Computed values

We ran r2SCAN meta-GGA on an H atom (of a hydroxyl; nearest O at 0.993 and 1.68 Å; its O has Ga at 1.84 Å (which has 4 O), Ga at 1.92 Å (5 O)) at interstitial H (charge +1; as a hydroxyl; nearest metals Ga at 2.3 Å, Ga at 2.4 Å, Ga at 2.6 Å, Ga at 3.3 Å and Ga at 3.3 Å) in amorphous ternary oxide containing gallium and zinc in a mole ratio of 2 to 1 (remark: such values missed their lab check, which had only other elements; a learned potential made the glass) and found that its C_Q (e²qQ/h) of ²H is 0.209 MHz and its quadrupolar asymmetry parameter η_Q is 0.14. We ran HSE06 on r²SCAN geometries on an In atom (bonded to 6 O; 3.90 Å from the defect) at an O vacancy (charge 0; the missing O was bonded to 4 In; nearest metals In at 1.4 Å, In at 2.1 Å, In at 2.2 Å, In at 2.5 Å and In at 3.8 Å) in amorphous mixed oxide of indium, gallium and zinc in the atomic proportions 10:1:1 (remark: such values missed their lab check, which had only other elements; a learned potential made the glass; it may ionize in a larger cell) and found that its ¹¹⁵In NQCC (C_Q) is -202 MHz.